compound & symmetry & system & method & calculated E$_{gap}$ [eV] & observed \\
\hline
Al$_2$O$_3$ (alumina) & R-3, No. 148 & (11-20) face, 4.8 Å thick & PBE0@PBE & 6.0 & bulk Al2O3 (phase not stated): band gap 8.8 eV (direct) \\
W$_2$S$_3$Se & P2$_1$/m, No. 11 & - & PBE+D3(BJ) & 0.8 & - \\